Cd₃MgTe₄ (space group I4̄2m), electrons; r2SCAN+SOC; S (600 K, doping 1e+18 cm⁻³): -324 uV/K; S (600 K, doping 1e+19 cm⁻³): -147 uV/K; S (600 K, doping 1e+20 cm⁻³): -47 uV/K
orthorhombic DyFeO₃, temperature: 300 K; r2SCAN+U; lattice thermal conductivity along the a axis within a single 100 nm grain: 3.5 W m⁻¹ K⁻¹; intragranular κ_lat along the b axis (grain size 100 nm): 3.7 W m⁻¹ K⁻¹; lattice thermal conductivity along the c axis within a single 100 nm grain: 3.7 W m⁻¹ K⁻¹